First-principles data

formula & symmetry & method & L* & color coordinate a* & colour coordinate b* & CIELAB chroma C* \\
\hline
Sc3Ni6Ge2 & Im-3m & r2SCAN & 83 & 4 & 8 & 9 \\
ScNiRuP2 & I-4m2 & r2SCAN & 76 & 2 & 0.00 & 2 \\
Ba3Cu2Al7 & R-3m & r2SCAN & 82 & -1 & 4 & 4 \\
Y2Pd3AgAl4 & P-4m2 & r2SCAN & 82 & 2 & 14 & 14 \\
Sr2Ga5Sn & Cmcm & r2SCAN & 80 & -1 & -3 & 3 \\
Ta3Nb3B4 & Amm2 & r2SCAN & 77 & 2 & 1 & 2 \\
BaAlGe & P-6m2 & r2SCAN & 70 & -2 & 8 & 9 \\
Au5In4 & C2/m & r2SCAN & 89 & 0.00 & 3 & 3 \\
VMoNiIr & Pmmm & r2SCAN & 85 & -1 & 2 & 2 \\
Ti2PdSi2 & C2/m & r2SCAN & 76 & 0.00 & 3 & 3 \\
La2PdSn3 & Pmm2 & r2SCAN & 76 & 3 & 0.00 & 3 \\
AgCuSn2Te4 & Fmm2 & r²SCAN+rVV10 & 65 & 4 & -4 & 5 \\
Y3MgRhPt2Zn2 & Amm2 & r2SCAN & 75 & 12 & 3 & 12 \\
TiPd4Cu5 & P-1 & r2SCAN & 86 & -3 & 4 & 5 \\
PdPt3Ga4 & R3 & r2SCAN & 78 & -6 & 2 & 6 \\
BaRh12Si6 & R-3m & r2SCAN & 76 & 0.00 & 3 & 3 \\
Pd5ZnS & P4/mmm & r2SCAN & 82 & 1 & 4 & 4 \\
ThCoBN & P4/nmm & r2SCAN & 70 & 4 & 0.00 & 4 \\
Hf3AlB4 & Pmmm & r2SCAN & 75 & 0.00 & -2 & 2 \\
Y4PtIn3 & P4/mmm & r2SCAN & 78 & -1 & -2 & 3 \\
Zr2Co & C2/m & r2SCAN & 80 & 1 & 2 & 2 \\
V2CrRu3 & Cmmm & r2SCAN & 83 & -1 & -1 & 1 \\
Sc8Ru2Ag & Imm2 & r2SCAN & 76 & 0.00 & 1 & 1 \\
SrSb2 & Cmm2 & r²SCAN+rVV10 & 75 & -1 & 3 & 3 \\
NbPt6Cu & P4/mmm & r2SCAN & 86 & -3 & 2 & 3 \\
Ca2MgPd2 & C2/c & r2SCAN & 82 & 1 & 17 & 17 \\
ZrPt2Cu & P4/mmm & r2SCAN & 78 & -4 & 4 & 6 \\
Mg14NiZn & P-6m2 & r2SCAN & 94 & 0.00 & -1 & 1 \\
Sr4Sb3 & I-43d & r²SCAN+rVV10 & 62 & -7 & -11 & 13 \\
Ba4Nb4O11 & P4/mmm & r2SCAN & 61 & 17 & 27 & 32 \\
iron digermanide (FeGe2) & Fm-3m & r2SCAN & 80 & 1 & 6 & 6 \\
TbCu2Si2 & I4/mmm & r2SCAN & 75 & 6 & 0.00 & 6 \\